## SrMgAlTaO6 (space group F-43m)
r²SCAN results
remark: doubtful: it includes the strain energy of another functional's geometry
mixing energy relative to Sr₂AlTaO₆ and Mg₂AlTaO₆ in the Fm3̄m structure: 10.41 meV/atom